Formula	Space group	Method	Enthalpy of formation [eV atom⁻¹]
Mg2SO	P4/mmm	DFT (PBE)	-1.72